Computed values

* Li2HfO3 (space group C2/c), metal: Li, start: crystal: GGA-PBE reduction potential vs. Li 0.25 V, specific capacity for the first step of reduction by lithium 64 mAh/g, oxidation potential vs. Li metal 3.11 V, Li capacity of the first oxidation step 223 mAh/g